Computed values

Q: What does r2SCAN give for HfTi2C3 [I4/mmm]?
A: The DOS within ~0.4 eV of E_F is 0.135 states/eV per atom.

Task: estimate the r2SCAN result for Na_W in Rh3 W1 [P63/mmc] (1 in 6).
Answer: DOS within ~0.4 eV of E_F 0.705 states/eV per atom

Task: estimate the r2SCAN+D3(BJ) result for P2 Se4 Zr5 [C2/m].
Answer: DOS within ~0.4 eV of E_F 0.326 states/eV per atom

Task: estimate the BEEF-vdW result for Ga5 Ni1 U1 [P4/mmm] (remark: not the ground state).
Answer: DOS within ~0.4 eV of E_F 0.871 states/eV per atom, spin polarization P close to the Fermi level 40.24 % and largest single-site spin moment (m_max) 1.610 μ_B

Q: What does vdW-DF3-opt2 give for Ge_i^{×} in Ge7 V10 [P-31m] (34-atom cell)?
A: The DOS within ~0.4 eV of E_F is 0.845 states/eV per atom.

Task: estimate the r2SCAN+D3(BJ)+SOC result for Y_Pd^{×} in Ga2 Pd1 Y1 [Cmcm] (32-atom cell).
Answer: DOS within ~0.4 eV of E_F 0.394 states/eV per atom

Task: estimate the PBEsol result for v_Ba^{×} in Ba2 Fe3 La1 O9 [P-3m1] (45-atom cell).
Answer: DOS within ~0.4 eV of E_F 0.289 states/eV per atom, spin polarization P close to the Fermi level -34.11 %, total spin moment per cell 31.11 μ_B and largest single-site spin moment (m_max) 2.788 μ_B

Task: estimate the PBEsol result for TiMnCoGa [F-43m].
Answer: DOS within ~0.4 eV of E_F 0.991 states/eV per atom, spin polarization P close to the Fermi level -63.13 % and largest single-site spin moment (m_max) 0.907 μ_B